- Co2AlSi (Fm-3m), (111) surface, ending in half a plane of Co over Al: DFT (r2SCAN) work function φ 4.2 eV